Calculated properties

| Crystal | Space group | Case | Theory | Remark | Result |
|---|---|---|---|---|---|
| Hg1 Pb1 Se4 Sn2 | #74 | Imma configuration, 62% heteroatomic pairs | PBEsol | doubtful | density of states within about 0.4 eV of the Fermi energy 0.283 states/eV per atom |
| V3IrRh | Cmcm | - | PBEsol | - | density of states within about 0.4 eV of the Fermi energy 1.002 states/eV per atom; configurational energy (Cmmm ordering taken as zero) 0.010 meV atom⁻¹ |
| Al2 La3 O9 Ti1 | #164 | (11-20)-plane biaxial strain: -1.5% | PBEsol | - | density of states within about 0.4 eV of the Fermi energy 0.301 states/eV per atom; spin polarisation near the Fermi level 43.45 %; maximum local spin moment 0.550 μB; strain energy per atom 4.805 meV atom⁻¹; average in-plane stress (tensile positive) -4.748 GPa |
| Gd1 La3 O1 | #123 | - | LDA (VWN) | - | density of states within about 0.4 eV of the Fermi energy 1.403 states/eV per atom; maximum local spin moment 7.114 μB |
| Bi1 Pd8 Sn2 | #12 | +0.8% [100] uniaxial strain | HSE06 | - | density of states within about 0.4 eV of the Fermi energy 0.331 states/eV per atom; strain energy per atom 0.178 meV atom⁻¹; axial stress under uniaxial loading (tensile positive) 0.521 GPa |
| Hf1 Mo1 Te8 Zr2 | #12 | - | LDA | - | density of states within about 0.4 eV of the Fermi energy 0.571 states/eV per atom |
| ordered VSe1.75S0.25 | #156 | ferromagnetic order | rSCAN | - | density of states within about 0.4 eV of the Fermi energy 0.472 states/eV per atom; spin polarisation near the Fermi level 67.77 %; maximum local spin moment 1.340 μB |
| Li9Mg2GeO3 | P-3m1 | - | PBEsol | - | density of states within about 0.4 eV of the Fermi energy 0.160 states/eV per atom |
| SnHg5SeTe5 | Pm | - | PBEsol | - | density of states within about 0.4 eV of the Fermi energy 0.390 states/eV per atom |
| Ge3 Y5 | #193 | - | LAK | - | density of states within about 0.4 eV of the Fermi energy 0.495 states/eV per atom |
| δ3-MoN | - | pressurized to 15 GPa | r2SCAN | - | density of states within about 0.4 eV of the Fermi energy 0.359 states/eV per atom |
| Al4 Cu2 Fe1 | #166 | R-3m configuration, 50% heteroatomic pairs | rMS-RPBEl | doubtful: the average over energy may be far from the value at the Fermi level itself, and can even change the other way | density of states within about 0.4 eV of the Fermi energy 0.412 states/eV per atom |
| Al2 Pt1 Ru1 | #123 | P4/mmm configuration, 67% heteroatomic pairs | r2SCAN | - | density of states within about 0.4 eV of the Fermi energy 0.170 states/eV per atom |
| Nb1 Se8 Sn2 Ti1 | #156 | (0001)-plane biaxial strain: -3% | r²SCAN+D3(BJ) | - | density of states within about 0.4 eV of the Fermi energy 0.261 states/eV per atom; strain energy per atom 21.04 meV atom⁻¹; average in-plane stress (tensile positive) -4.885 GPa |
| Ti5Co2 | C2/c | at 15 GPa | r2SCAN | doubtful: the average over energy may be far from the value at the Fermi level itself, and can even change the other way | density of states within about 0.4 eV of the Fermi energy 0.936 states/eV per atom |
| Ag1 Cu1 Ni8 Sn2 | #156 | - | AM05 | - | density of states within about 0.4 eV of the Fermi energy 1.153 states/eV per atom |
| Co5 Ir1 Ti6 | #71 | - | r²SCAN+rVV10 | - | density of states within about 0.4 eV of the Fermi energy 0.636 states/eV per atom; spin polarisation near the Fermi level 65.31 %; maximum local spin moment 1.469 μB |
| Mo3 Nb1 Se6 Te2 | #156 | (0001)-plane biaxial strain: +1.6% | r²SCAN+rVV10 | doubtful: the average over energy may be far from the value at the Fermi level itself, and can even change the other way | density of states within about 0.4 eV of the Fermi energy 0.240 states/eV per atom |
| HfVPb3S10 | P3m1 | - | HLE17 | - | density of states within about 0.4 eV of the Fermi energy 0.233 states/eV per atom; spin polarisation near the Fermi level 75.62 %; maximum local spin moment 2.124 μB |
| La | #176 | - | HSE06 | - | density of states within about 0.4 eV of the Fermi energy 1.396 states/eV per atom |
| As3 P2 Sb1 Y6 | #8 | - | BEEF-vdW | - | density of states within about 0.4 eV of the Fermi energy 0.142 states/eV per atom |
| Cu4 La3 Pd4 | #71 | +1.5% [100] uniaxial strain | BEEF-vdW | - | density of states within about 0.4 eV of the Fermi energy 0.462 states/eV per atom |
| O3 Pb1 Ru1 | #194 | - | r2SCAN | - | density of states within about 0.4 eV of the Fermi energy 0.639 states/eV per atom |
| Hf4 Se8 Te2 Zr1 | #156 | - | TM | - | density of states within about 0.4 eV of the Fermi energy 0.188 states/eV per atom |